Q: What does GGA-PBEsol give for SrSnC [P4/nmm]?
A: The energy of formation is 0.32 eV/atom.

Task: estimate the HSE06 hybrid DFT result for Zr4AlN3 [Pm-3m].
Answer: energy of formation -0.90 eV/atom

Task: estimate the HSE06 hybrid DFT result for CdGa₂PbAs₄ [I-42m].
Answer: energy of formation -0.23 eV/atom

Q: What does HSE06 hybrid DFT give for K6O2S [P-31m]?
A: The energy of formation is -1.00 eV/atom.

Q: What does MACE-MPA-0 (machine-learned potential) give for SiCO₄ [P1]?
A: The energy of formation is -1.92 eV/atom.

Q: What does RPA@r2SCAN give for TiWC₂ [R3m]?
A: The energy of formation is -0.57 eV/atom.

Q: What does HSE06 hybrid DFT give for Ba₄PC [P2/m] (remark: doubtful: it includes the strain energy of another functional's geometry)?
A: The energy of formation is -0.17 eV/atom.

Q: What does r2SCAN meta-GGA give for Mg2B [R-3m]?
A: The energy of formation is -0.07 eV/atom.